{"compound": "CoNi2Cu2", "space_group": "I4/mmm", "method": "revPBE", "magnetic moment [μB per atom]": 0.6}
{"compound": "ordered In0.5Al0.5As0.5Sb0.5", "space_group": "R3m", "system": "uniaxially strained by -1.5% along [0001]", "method": "PBEsol", "remark": "doubtful: the gap is so narrow that the bands may be crossed or inverted", "calculated band gap [eV]": 0.0}
{"compound": "rock-salt CsCl", "space_group": "Fm-3m", "system": "+2% biaxial strain in the (001) plane", "method": "PBEsol", "static dielectric constant": 7, "experiment": "unstrained CsCl (Pm-3m): static permittivity = 7.2 (table mostly at 300 K)"}
{"compound": "BaKI2Br", "space_group": "P4/mmm", "method": "PBEsol", "volume [Å³ per atom]": 55}